Calculated properties

With DFT (r2SCAN), we obtain for Mn8Ge (Fmmm) a stiffness coefficient c44 of 75.1 GPa, a stiffness coefficient c55 of 35.7 GPa and a stiffness coefficient c66 of 84.4 GPa. Calculations on monoclinic intermetallic NiIr (No. 12) with DFT (r2SCAN) yield a stiffness coefficient c11 of 393 GPa, a stiffness coefficient c12 of 196 GPa, a stiffness coefficient c13 of 206 GPa, a stiffness coefficient c22 of 437 GPa, a stiffness coefficient c23 of 205 GPa and a stiffness coefficient c33 of 397 GPa. Calculations on triclinic C4H7CdN3O6S (No. 2) with r2SCAN+rVV10 yield a stiffness coefficient c11 of 52.0 GPa, a stiffness coefficient c12 of 19.5 GPa, a stiffness coefficient c13 of 20.3 GPa, a stiffness coefficient c22 of 38.5 GPa, a stiffness coefficient c23 of 22.1 GPa and a stiffness coefficient c33 of 35.8 GPa. Calculations on orthorhombic thorium vanadium boride ThVB4 (No. 65) with DFT (r2SCAN) yield a stiffness coefficient c44 of 212 GPa, a stiffness coefficient c55 of 219 GPa and a stiffness coefficient c66 of 224 GPa. With DFT (r2SCAN), we obtain for hexagonal scandium manganese silicide ScMn6Si6 (No. 191) a stiffness coefficient c11 of 327 GPa, a stiffness coefficient c12 of 77.6 GPa, a stiffness coefficient c13 of 65.7 GPa, a stiffness coefficient c33 of 405 GPa and a stiffness coefficient c44 of 117 GPa. Calculations on monoclinic SrSbO2F (No. 11) with DFT (r2SCAN) yield a stiffness coefficient c44 of 32.5 GPa, a stiffness coefficient c55 of 8.2 GPa, a stiffness coefficient c66 of 24.7 GPa, a stiffness coefficient c15 of -0.4 GPa, a stiffness coefficient c25 of -6.9 GPa and a stiffness coefficient c35 of -15.2 GPa. Calculations on monoclinic ordered La3SbTe1.5S0.5 (No. 12) with r2SCAN+rVV10 yield a stiffness coefficient c46 of -11.5 GPa. With r2SCAN+rVV10, we obtain for monoclinic barium hafnium selenide Ba2HfSe4 (No. 11) a stiffness coefficient c46 of -5.3 GPa. Calculations on orthorhombic calcium tin hydride Ca3SnH2 (No. 63) with DFT (r2SCAN) yield a stiffness coefficient c44 of 33.1 GPa, a stiffness coefficient c55 of 40.7 GPa and a stiffness coefficient c66 of 24.8 GPa. With r2SCAN+U, we obtain for trigonal zinc manganese tin fluoride ZnMnSnF6 (No. 163) a stiffness coefficient c11 of 114 GPa, a stiffness coefficient c12 of 70.7 GPa, a stiffness coefficient c13 of 60.1 GPa, a stiffness coefficient c33 of 69.5 GPa, a stiffness coefficient c44 of 29.7 GPa and a stiffness coefficient c15 of 9.2 GPa. With r2SCAN+rVV10, we obtain for C10H10N8 (P21/c) a stiffness coefficient c46 of 2.6 GPa. Calculations on monoclinic lanthanum tungsten oxide La5W2O12 (No. 12) with r2SCAN+U yield a stiffness coefficient c46 of 6.2 GPa. With DFT (r2SCAN), we obtain for orthorhombic intermetallic LaCu2Ga5 (No. 71) a stiffness coefficient c44 of 48.6 GPa, a stiffness coefficient c55 of 35.5 GPa and a stiffness coefficient c66 of 61.7 GPa. With DFT (r2SCAN), we obtain for tetragonal Y2MnO2Se2 (No. 115) a stiffness coefficient c11 of 169 GPa, a stiffness coefficient c12 of 42.9 GPa, a stiffness coefficient c13 of 43.8 GPa, a stiffness coefficient c33 of 110 GPa, a stiffness coefficient c44 of 25.4 GPa and a stiffness coefficient c66 of 47.9 GPa. Calculations on Bi3InSe6 (P21/m) with r2SCAN+rVV10 yield a stiffness coefficient c46 of 3.2 GPa. Calculations on rhombohedral titanium vanadium carbide TiV2C2 (No. 166) with DFT (r2SCAN) yield a stiffness coefficient c11 of 466 GPa, a stiffness coefficient c12 of 122 GPa, a stiffness coefficient c13 of 121 GPa, a stiffness coefficient c33 of 476 GPa, a stiffness coefficient c44 of 104 GPa and a stiffness coefficient c14 of -24.1 GPa. With DFT (r2SCAN), we obtain for tetragonal intermetallic HfPd6Ag (No. 123) a stiffness coefficient c11 of 204 GPa, a stiffness coefficient c12 of 155 GPa, a stiffness coefficient c13 of 150 GPa, a stiffness coefficient c33 of 210 GPa, a stiffness coefficient c44 of 83.4 GPa and a stiffness coefficient c66 of 89.5 GPa. Calculations on monoclinic C5H7AgO2 (No. 14) with r2SCAN+rVV10 yield a stiffness coefficient c11 of 24.5 GPa, a stiffness coefficient c12 of 14.6 GPa, a stiffness coefficient c13 of 17.2 GPa, a stiffness coefficient c22 of 37.2 GPa, a stiffness coefficient c23 of 13.7 GPa and a stiffness coefficient c33 of 34.4 GPa. Calculations on triclinic intermetallic Mn2Fe5 (No. 2) with DFT (r2SCAN) yield a stiffness coefficient c11 of 214 GPa, a stiffness coefficient c12 of 67.3 GPa, a stiffness coefficient c13 of 77.5 GPa, a stiffness coefficient c22 of 183 GPa, a stiffness coefficient c23 of 112 GPa and a stiffness coefficient c33 of 194 GPa. With DFT (r2SCAN), we obtain for CaGa2Sn (P4/mmm) a stiffness coefficient c11 of 71.8 GPa, a stiffness coefficient c12 of 43.9 GPa, a stiffness coefficient c13 of 33.4 GPa, a stiffness coefficient c33 of 81.9 GPa, a stiffness coefficient c44 of 22.1 GPa and a stiffness coefficient c66 of 22.2 GPa. Calculations on rhombohedral intermetallic Ba6RhPdAu2 (No. 146) with DFT (r2SCAN) yield a stiffness coefficient c11 of 33.0 GPa, a stiffness coefficient c12 of 18.2 GPa, a stiffness coefficient c13 of 17.5 GPa, a stiffness coefficient c33 of 33.8 GPa, a stiffness coefficient c44 of 11.0 GPa and a stiffness coefficient c14 of -0.6 GPa. With r2SCAN+rVV10, we obtain for monoclinic C4H10CaN2O10 (No. 15) a stiffness coefficient c44 of 11.7 GPa, a stiffness coefficient c55 of 14.9 GPa, a stiffness coefficient c66 of 16.9 GPa, a stiffness coefficient c15 of -10.9 GPa, a stiffness coefficient c25 of -7.9 GPa and a stiffness coefficient c35 of -8.4 GPa. Calculations on orthorhombic zirconium palladium phosphide Zr5Pd9P7 (No. 38) with DFT (r2SCAN) yield a stiffness coefficient c11 of 217 GPa, a stiffness coefficient c12 of 133 GPa, a stiffness coefficient c13 of 133 GPa, a stiffness coefficient c22 of 218 GPa, a stiffness coefficient c23 of 116 GPa and a stiffness coefficient c33 of 216 GPa. With DFT (r2SCAN), we obtain for tetragonal intermetallic LaMgCu2Zn (No. 119) a stiffness coefficient c11 of 80.5 GPa, a stiffness coefficient c12 of 61.0 GPa, a stiffness coefficient c13 of 59.8 GPa, a stiffness coefficient c33 of 100 GPa, a stiffness coefficient c44 of 32.0 GPa and a stiffness coefficient c66 of 21.5 GPa.